DFT results

non-crystalline Ga-Zn oxide of metal composition Ga:Zn = 1:1, O atom (bonded to 2 Ga and 1 Zn; 3.10 Å from the defect) at an O vacancy (charge +2; the missing O was bonded to 2 Ga and 1 Zn; nearest metals Ga at 2.7 Å, Ga at 3.2 Å, Ga at 3.3 Å, Zn at 3.4 Å and Ga at 3.5 Å)
functional: LAK on r2SCAN geometries
remark: such values missed their lab check; a learned potential made the glass; includes a lasting rearrangement of the glass
quadrupole coupling C_Q of ¹⁷O: 5.19 MHz